{"formula": "defect chalcopyrite HgIn₂Te₄", "experiment": "HgIn2Te4 (defect stannite, I-42m): electronic permittivity 8.53 (single crystal, along c, 300 K, infrared reflectivity)", "xc": "HSE06", "electronic permittivity": 9.05, "refractive index": 3.01, "birefringence": 0.018, "reflectance below the gap": 0.251, "electronic polarisability [Å³ per formula unit]": 42.8}
{"formula": "talc (Mg₃Si₄O₁₀(OH)₂)", "sg": "P1̄", "case": "mobile electrons", "xc": "r²SCAN with spin–orbit coupling", "Seebeck coefficient at 300 K (doping 1e+18 per cm³) [μV/K]": -403, "Seebeck coefficient at 300 K (doping 1e+19 per cm³) [μV/K]": -212, "Seebeck coefficient at 300 K (doping 1e+20 per cm³) [μV/K]": -67}
{"formula": "SrLaAgTe2Se", "sg": "Cmcm", "case": "at 300 K", "xc": "r²SCAN+rVV10", "frequency below which heat is carried (50%) [cm-1]": 33, "frequency below which heat is carried (90%) [cm-1]": 94}
{"formula": "orthorhombic zinc monoantimonide", "sg": "Pbca", "case": "mobile holes (h⁺)", "xc": "r²SCAN with spin–orbit coupling", "remark": "The undoped crystal's own electrons and holes change the coefficient by 10 μV/K or more up to 10¹⁹ per cm³ at 600 K and up to 10¹⁹ at 900 K, and the second set's often at heavier doping and lower temperature too. Those values, of which some even have their sign reversed, hang on the gap, and on giving electrons and holes the same relaxation time. r2SCAN usually makes a gap too narrow. HSE06 gives these bands a gap of 0.57 eV", "Seebeck coefficient at 600 K (doping 1e+18 per cm³) [μV/K]": 80, "Seebeck coefficient at 600 K (doping 1e+19 per cm³) [μV/K]": 252, "Seebeck coefficient at 600 K (doping 1e+20 per cm³) [μV/K]": 106}
{"formula": "FeGaRuO₆", "sg": "P3̄1c", "xc": "r²SCAN+U", "mean on site force constant (Fe) [N/m]": 140, "mean on site force constant (Ga) [N/m]": 239, "mean on site force constant (Ru) [N/m]": 551, "mean on site force constant (O) [N/m]": 205}
{"formula": "AlF3", "sg": "Cmcm", "xc": "r²SCAN", "highest polar longitudinal frequency [cm-1]": 797}
{"formula": "K2Sn2O3", "sg": "I213", "case": "holes", "xc": "HSE06 with spin–orbit coupling", "Seebeck coefficient at 300 K (doping 1e+18 per cm³) [μV/K]": 318, "Seebeck coefficient at 300 K (doping 1e+19 per cm³) [μV/K]": 140, "Seebeck coefficient at 300 K (doping 1e+20 per cm³) [μV/K]": 39}
{"formula": "Cu₂InGaSe₄", "sg": "I4̄", "xc": "r²SCAN", "rms displacement along one axis at 0 K (Cu) [Å]": 0.054, "rms displacement along one axis at 0 K (In) [Å]": 0.041, "rms displacement along one axis at 0 K (Ga) [Å]": 0.044, "rms displacement along one axis at 0 K (Se) [Å]": 0.042}
{"formula": "cobalt chromate (CoCrO₄)", "sg": "Cmcm", "xc": "r²SCAN+U", "highest phonon frequency [cm-1]": 1004, "highest longitudinal phonon frequency at gamma [cm-1]": 1002, "mean phonon frequency [cm-1]": 407, "Debye temperature of the mean phonon frequency [K]": 782, "widest phonon gap [cm-1]": 278, "zero point energy [meV/atom]": 75.8}
{"formula": "CaSn4Se6", "sg": "P1", "xc": "r²SCAN+rVV10", "polar well depth upper bound [meV/atom]": -3.8, "non-polar reference's energy above the crystal [meV/atom]": -3.8}
{"formula": "(H₃O)₂ZrF₆", "sg": "C2/c", "xc": "r²SCAN+rVV10", "vibrational free energy (50 K) [meV/atom]": 159, "vibrational free energy (100 K) [meV/atom]": 158, "vibrational free energy (200 K) [meV/atom]": 150, "vibrational free energy (298 K) [meV/atom]": 138, "vibrational free energy (600 K) [meV/atom]": 72, "vibrational free energy (1000 K) [meV/atom]": -59}
{"formula": "ZnGa2Se4", "sg": "P-42m", "case": "holes", "xc": "r²SCAN with spin–orbit coupling", "highest power factor over relaxation time (with a coefficient of at least 100 microvolt per K, 300 K) [×10¹⁰ W/(m K² s)]": 14}